First-principles data

At the HSE06 level, a neutral Zr vacancy (next to 1 Nb, 12 Zn and 3 Zr) in HfZr2NbZn8 (space group Cm) (36-atom cell) shows an electronic density of states near the Fermi level (within about 0.4 eV) of 0.617 states/eV per atom.
At the LDA level, Sb substituting for Si (12-fold site) in C49 TiSi2 (space group Cmcm) (1 in 36) shows an electronic density of states near the Fermi level (within about 0.4 eV) of 0.323 states/eV per atom.
At the PBEsol level, Y4AuAsSe2 (space group P2/m) shows an electronic density of states near the Fermi level (within about 0.4 eV) of 0.516 states/eV per atom.
At the HSE03 level, MgNiIn intermetallic (space group Pnma) shows an electronic density of states near the Fermi level (within about 0.4 eV) of 0.390 states/eV per atom.
According to HSE12s, Ti4Ru2NiAl9 intermetallic (space group P4mm) has an electronic density of states near the Fermi level (within about 0.4 eV) of 0.498 states/eV per atom.
According to optB88-vdW, Al at the Pt position in Sr6RhPt intermetallic (space group P-31c) (1 in 4) has an electronic density of states near the Fermi level (within about 0.4 eV) of 0.691 states/eV per atom.
According to MS0, Y at the Sr position in SrAg4Zn intermetallic (space group P3m1) (1 in 9) has an electronic density of states near the Fermi level (within about 0.4 eV) of 0.391 states/eV per atom.
According to WC, Hf at the W position in tungsten ruthenium boride (WRuB4) (space group P-6m2) (1 in 4) has an electronic density of states near the Fermi level (within about 0.4 eV) of 0.334 states/eV per atom.
According to HSE06+D3(BJ), Sb substituting for Te in 1T-SiTe2 (space group P-3m1) (1 in 36) (remark: doubtful) has an electronic density of states near the Fermi level (within about 0.4 eV) of 0.299 states/eV per atom.
At the PBEsol level, PdSnSe4 (space group P21/c) shows an electronic density of states near the Fermi level (within about 0.4 eV) of 0.437 states/eV per atom.
According to PBEsol, In substituting for Zn in LaAu2Zn2 (space group I4/mmm) (1 in 10) has an electronic density of states near the Fermi level (within about 0.4 eV) of 0.547 states/eV per atom.
According to HSE06, Gd at the Ta position in alpha-Ta2C (1 in 18) has an electronic density of states near the Fermi level (within about 0.4 eV) of 0.241 states/eV per atom, a spin polarisation near the Fermi level of -8.63 %, a net spin magnetization integrated over the cell of 7.734 μB and a highest spin moment of any atom of 6.933 μB.
At the r²SCAN level, a neutral N vacancy in Ti3SiCN (space group P-3m1) (48-atom cell) shows an electronic density of states near the Fermi level (within about 0.4 eV) of 0.358 states/eV per atom.
At the SOGGA level, TmC3O6H3 (space group R3m) shows an electronic density of states near the Fermi level (within about 0.4 eV) of 0.421 states/eV per atom, a spin polarisation near the Fermi level of -90.73 % and a highest spin moment of any atom of 1.789 μB.
According to r²SCAN, a neutral Hf vacancy (site 1 of 2) in Hf3Zr2C4N (space group R-3m) (30-atom cell) (remark: doubtful: the cell's symmetry or starting geometry may have kept it from a lower structure) has an electronic density of states near the Fermi level (within about 0.4 eV) of 0.245 states/eV per atom.
At the PBEsol level, Al at the Nb position (7-fold site) in niobium selenide (Nb5Se4) (space group I4/m) (1 in 15) shows an electronic density of states near the Fermi level (within about 0.4 eV) of 0.518 states/eV per atom.
According to HSE12, a neutral Ti vacancy in TiMoS2Se2 (space group P3m1) (24-atom cell) (remark: doubtful: the cell, or its vacuum, may be too small for this result) has an electronic density of states near the Fermi level (within about 0.4 eV) of 0.004 states/eV per atom.
According to PBEsol, a neutral Sn vacancy in U2Ir2Sn intermetallic (space group P4/mbm) (30-atom cell) has an electronic density of states near the Fermi level (within about 0.4 eV) of 2.258 states/eV per atom, a spin polarisation near the Fermi level of 37.13 % and a highest spin moment of any atom of 0.731 μB.
At the LDA level, Cs at the Rb position in rubidium sodium magnesium fluoride (Rb2NaMgF6) (space group I4/mmm) (1 in 6) shows an electronic density of states near the Fermi level (within about 0.4 eV) of 1.391 states/eV per atom.
At the PBEsol+U level, a neutral Al-on-Zn antisite in BaZnGa2Al (space group I-4m2) (25-atom cell) shows an electronic density of states near the Fermi level (within about 0.4 eV) of 0.320 states/eV per atom.
According to r²SCAN, ordered Sn0.2Ge0.6Si0.2 (space group R3m) has an electronic density of states near the Fermi level (within about 0.4 eV) of 0.042 states/eV per atom.
At the r²SCAN level, ScAgGa intermetallic (space group P-6m2) shows an electronic density of states near the Fermi level (within about 0.4 eV) of 0.600 states/eV per atom.
According to SG4, Ti5ReMo2 (space group Pmm2) has an electronic density of states near the Fermi level (within about 0.4 eV) of 1.379 states/eV per atom and an excess enthalpy over a mechanical mixture of Pmm2 Ti5Mo3 and Pmm2 Ti5Re3 of 1.336 meV per atom.
According to PBEsol, a neutral Nb vacancy (site 1 of 2) in ordered Ta0.625Nb0.375C (space group P4/mmm) (32-atom cell) has an electronic density of states near the Fermi level (within about 0.4 eV) of 0.324 states/eV per atom.
At the r2SCAN+rVV10 level, a neutral Ni vacancy (next to 4 Ga and 8 Ni) in PtNi5Ga2 (space group I4/mmm) (32-atom cell) shows an electronic density of states near the Fermi level (within about 0.4 eV) of 0.686 states/eV per atom, a spin polarisation near the Fermi level of -50.02 %, a net spin magnetization integrated over the cell of 7.446 μB and a highest spin moment of any atom of 0.570 μB.
According to LDA, C at the N position (site 3 of 3) in AlB3N3As (space group Pm) (1 in 12) has an electronic density of states near the Fermi level (within about 0.4 eV) of 0.107 states/eV per atom.
At the PBEsol level, a neutral Ta vacancy (site 2 of 3) in tantalum niobium tungsten carbide (Ta3Nb3W2C4) (space group P3m1) (48-atom cell) shows an electronic density of states near the Fermi level (within about 0.4 eV) of 0.441 states/eV per atom.
According to LDA, Mg at the Pt position in sudovikovite (PtSe2) (16.7% Mg) has an electronic density of states near the Fermi level (within about 0.4 eV) of 0.284 states/eV per atom.
At the GFN1-xTB (tight binding) level, a neutral W-on-Se antisite (site 1 of 2) in NbW4S8Se2 (space group Cm) (30-atom cell) (remark: doubtful: the average over energy may be far from the value at the Fermi level itself, and can even change the other way) shows an electronic density of states near the Fermi level (within about 0.4 eV) of 0.381 states/eV per atom.
According to TASK, Ta3B2 (space group P4/mbm) has an electronic density of states near the Fermi level (within about 0.4 eV) of 0.243 states/eV per atom.
According to TM, AuAg4In7 intermetallic (space group Amm2) has an electronic density of states near the Fermi level (within about 0.4 eV) of 0.380 states/eV per atom.
According to rVV10, Se at the S position (site 3 of 7) in TaW3S7Te (space group P3m1) (1 in 28) has an electronic density of states near the Fermi level (within about 0.4 eV) of 0.233 states/eV per atom.